DFT results

Q: What does r2SCAN+rVV10//rev-vdW-DF2 give for an adlayer of C2H4 on Rh(211) (1.07 nm² cell) (remark: the slab's lower magnetic state isn't used)?
A: The coverage-averaged adsorption energy at 0.9/nm², per adsorbate, negative when stable is -1.88 eV, the coverage-averaged adsorption energy at 1.9/nm², per adsorbate, negative when stable is -1.83 eV, the coverage-averaged adsorption energy at 2.8/nm², per adsorbate, negative when stable is -1.83 eV, the coverage-averaged adsorption energy at 3.7/nm², per adsorbate, negative when stable is -1.66 eV, the coverage-averaged adsorption energy at 4.7/nm², per adsorbate, negative when stable is -1.55 eV and the coverage-averaged adsorption energy at 5.6/nm², per adsorbate, negative when stable is -1.47 eV.

Q: What does rev-vdW-DF2 give for the PhEt-covered ruthenium (10-11) surface (1.59 nm² cell, PhEt: ethylbenzene) (remark: not checked against measurements; at best metastable in rev-vdW-DF2; a forced packing, past saturation)?
A: The coverage-averaged adsorption energy at 3.2/nm², per adsorbate, negative when stable is -1.43 eV.

Task: estimate the rev-vdW-DF2 result for adsorbed NO on the (111) surface of molybdenum (A = 1.2 nm²) (remark: the surface itself rearranges; at best metastable in rev-vdW-DF2).
Answer: coverage-averaged adsorption energy at 11.6/nm², per adsorbate, negative when stable -2.96 eV and coverage-averaged adsorption energy at 15.0/nm², per adsorbate, negative when stable -2.69 eV

Q: What does RPBE//rev-vdW-DF2 give for NO(ads) on HfN(100), mixed Hf–N termination (A = 1.03 nm²) (remark: not checked against measurements)?
A: The coverage-averaged adsorption energy at 1.0/nm², per adsorbate, negative when stable is -2.39 eV, the coverage-averaged adsorption energy at 1.9/nm², per adsorbate, negative when stable is -2.37 eV, the coverage-averaged adsorption energy at 2.9/nm², per adsorbate, negative when stable is -2.37 eV, the coverage-averaged adsorption energy at 3.9/nm², per adsorbate, negative when stable is -2.28 eV and the coverage-averaged adsorption energy at 4.9/nm², per adsorbate, negative when stable is -2.11 eV.

Task: estimate the rev-vdW-DF2 result for PF3 adlayer on Si-terminated CoSi2(111) (A = 1.12 nm²) (remark: not checked against measurements).
Answer: coverage-averaged adsorption energy at 0.9/nm², per adsorbate, negative when stable -1.23 eV, coverage-averaged adsorption energy at 1.8/nm², per adsorbate, negative when stable -1.20 eV, coverage-averaged adsorption energy at 2.7/nm², per adsorbate, negative when stable -1.16 eV, coverage-averaged adsorption energy at 3.6/nm², per adsorbate, negative when stable -0.95 eV and coverage-averaged adsorption energy at 4.5/nm², per adsorbate, negative when stable -0.78 eV

Q: What does optB88-vdW//rev-vdW-DF2 give for CO(ads) on TiN(100), mixed N–Ti termination (A = 1.07 nm²) (remark: not checked against measurements; a forced packing, past saturation)?
A: The coverage-averaged adsorption energy at 12.1/nm², per adsorbate, negative when stable is -0.69 eV and the coverage-averaged adsorption energy at 13.0/nm², per adsorbate, negative when stable is -0.55 eV.

Task: estimate the rev-vdW-DF2 result for adsorbed NO on the (111) surface of iridium (A = 1.03 nm²) (remark: lies above a mixture of thinner and denser layers in rev-vdW-DF2).
Answer: coverage-averaged adsorption energy at 12.6/nm², per adsorbate, negative when stable -1.89 eV and coverage-averaged adsorption energy at 13.6/nm², per adsorbate, negative when stable -1.74 eV

Task: estimate the RPBE//rev-vdW-DF2 result for the CO* adlayer on Si–Ti-terminated C54-TiSi2(131) (cell axes a < b < c) (A = 1.11 nm²) (remark: not checked against measurements; lies above a mixture of thinner and denser layers in rev-vdW-DF2).
Answer: coverage-averaged adsorption energy at 11.8/nm², per adsorbate, negative when stable -0.46 eV

Q: What does RPBE//rev-vdW-DF2 give for an adlayer of CO on Si-terminated PtSi(011) (axes b < a < c) (A = 1.58 nm²) (remark: not checked against measurements)?
A: The coverage-averaged adsorption energy at 0.6/nm², per adsorbate, negative when stable is -0.34 eV, the coverage-averaged adsorption energy at 2.5/nm², per adsorbate, negative when stable is -0.34 eV and the coverage-averaged adsorption energy at 5.1/nm², per adsorbate, negative when stable is -0.32 eV.

Q: What does RPBE//rev-vdW-DF2 give for an adlayer of NO on Si-terminated tetragonal WSi2(112) (1.24 nm² cell) (remark: not checked against measurements; the surface itself rearranges)?
A: The coverage-averaged adsorption energy at 3.2/nm², per adsorbate, negative when stable is -2.04 eV and the coverage-averaged adsorption energy at 4.8/nm², per adsorbate, negative when stable is -2.02 eV.

Q: What does RPBE//rev-vdW-DF2 give for AlF(ads) on NiAl(110), mixed Al–Ni termination (A = 0.94 nm²) (remark: not checked against measurements; the surface itself rearranges)?
A: The coverage-averaged adsorption energy at 12.8/nm², per adsorbate, negative when stable is -1.74 eV.

Task: estimate the rev-vdW-DF2 result for NO adlayer on Al-terminated RuAl(100) (A = 1.07 nm²) (remark: not checked against measurements; the surface itself rearranges; at best metastable in rev-vdW-DF2).
Answer: coverage-averaged adsorption energy at 9.3/nm², per adsorbate, negative when stable -2.92 eV, coverage-averaged adsorption energy at 10.2/nm², per adsorbate, negative when stable -2.73 eV and coverage-averaged adsorption energy at 11.2/nm², per adsorbate, negative when stable -2.55 eV